First-principles data

Q: What does B3LYP-D4/C-PCM with no outer waters give for the [Sn(H2O)5]2+ cation in aqueous media (roughly square pyramidal, singlet)?
A: The shortest bond length from Sn to water is 2.319 Å and the longest bond length from Sn to water is 2.507 Å.